rVV10 predicts that W3MoS2Se6 (space group P3m1) (+1.5% biaxial strain in the (0001) plane) (remark: without LO-TO splitting) has a top zone-centre optical mode of 391 cm^-1. HISS+SOC predicts that rhombohedral Pb2SeTe (space group #166) ((0001) plane strained biaxially by -1.5%) has a strain energy per atom of 2.961 meV/atom and an average in-plane stress (tensile positive) of -0.947 GPa. PET-OMAD-S (machine-learned potential) predicts that cubic TiRuNiAl (space group #216) has an arithmetic mean of the Voigt and Reuss shear moduli of 38.07 GPa, an isotropic Young's modulus in the Voigt–Reuss–Hill (VRH) scheme of 107.0 GPa, a c11 of 196.6 GPa, a c12 of 185.2 GPa, a c44 of 101.4 GPa and a Poisson's ratio ν_H in the Hill approximation of 0.406. LDA predicts that Cs2SnCd2Te4 (space group C2/m) has a harmonic mean of the directional hole effective masses of 0.739 m₀. r2SCAN gives orthorhombic Hg3SeTe2 (space group #44) a lowest ω_opt(Γ) (< 0 if imaginary) of 18.18 cm^-1. HSE06 predicts that NiAs-type NbS (remark: without LO-TO splitting) has a top zone-centre optical mode of 397 cm^-1. Stillinger-Weber (force field) gives rhombohedral Cd2Hg2ZnSe5 (space group #160) ((10-10) plane strained biaxially by +2.4%) a V/N of 27.5 Å3/atom. HSE06 gives orthorhombic Ir5Si (space group #65) (in the unit cell of Co5Si) a computed VBM–CBM gap of 0.00 eV. PBEsol predicts that tetragonal NbZrCu2 (space group #99) has a bulk modulus B of 153 GPa. PBEsol gives monoclinic LaScTa2O8 (space group #5) (remark: without LO-TO splitting) a top zone-centre optical mode of 789 cm^-1. r2SCAN predicts that hexagonal ReRu2 (space group #194) has a volumetric mass density of 15.46 g cm⁻³, an average nearest-neighbor distance ⟨d_NN⟩ of 2.656 angstrom, a lattice parameter a of 2.729 angstrom, a c of 12.93 angstrom and a mean bond length between the Re site and its 12 nearest neighbours of 2.692 angstrom. r2SCAN gives monoclinic La4S2TeSeH4 (space group #12) ((010) plane strained biaxially by +0.75%) a lowest ω_opt(Γ) (< 0 if imaginary) of 80.39 cm^-1, a ⟨ε_∞⟩ of 7.279 and a polarization-averaged long-wavelength refractive index of 2.698. rVV10 predicts that tetragonal AgGa2Ge (space group #123) (in the unit cell of MgGa2Ge) has a density of states N(E) averaged over approximately E_F ± 0.2 eV of 0.365 states/eV per atom. PBEsol predicts that trigonal Y3CuZn2 (space group #164) has a c33 of 124.5 GPa, a c44 of 31.10 GPa, a polarization-averaged intraband plasma energy of 3.144 eV, an intraband plasma frequency ω_p (E ∥ ab) of 3.349 eV, a c-axis Drude plasma frequency of 2.686 eV and a direction-averaged ρλ of 17.44 10⁻¹⁶ Ω m². r2SCAN gives tetragonal Mg4IrCu (space group #97) (10 GPa) a density of states N(E) averaged over approximately E_F ± 0.2 eV of 0.187 states/eV per atom. r2SCAN+D3(BJ) gives rhombohedral Ca2RuZn3 (space group #166) a density of states N(E) averaged over approximately E_F ± 0.4 eV of 0.460 states/eV per atom. PBEsol gives trigonal Zr2PdAu3Al2 (space group #156) a lowest ω_opt(Γ) (< 0 if imaginary) of 67.71 cm^-1. PBEsol gives ZrRhCoAl (space group F-43m) (remark: not the ground state) a density of states N(E) averaged over approximately E_F ± 0.2 eV of 0.569 states/eV per atom, an average band velocity magnitude at E_F of 3.181 10⁵ m/s, a degree of spin polarisation around E_F of 25.58 %, an arithmetic mean of the Voigt and Reuss shear moduli of 63.12 GPa, an isotropic Young's modulus in the Voigt–Reuss–Hill (VRH) scheme of 169.5 GPa and a c11 of 234.6 GPa. r2SCAN gives rhombohedral MgCdO2 (space group #160) a V/N of 14.0 Å3/atom. r2SCAN predicts that tetragonal ScHfTaO6 (space group #102) (+4.5% uniaxial deformation along [100]) has a lowest ω_opt(Γ) (< 0 if imaginary) of 60.79 cm^-1, a ⟨ε_∞⟩ of 4.668 and a polarization-averaged long-wavelength refractive index of 2.160. HSE06 predicts that monoclinic Sn2SSe3 (space group #5) has a computed VBM–CBM gap of 2.36 eV. HISS+SOC predicts that orthorhombic Ba2GaSi3 (space group #25) has a density of states N(E) averaged over approximately E_F ± 0.2 eV of 0.346 states/eV per atom. PBEsol gives orthorhombic GdMoN3 (space group #63) a lowest ω_opt(Γ) (< 0 if imaginary) of 83.72 cm^-1. LDA predicts that cubic V3Re (space group #225) has a computed VBM–CBM gap of 0.00 eV. Experiment gives V3Re (A15, Pm-3n) a band gap of 0 eV (a metal, no gap).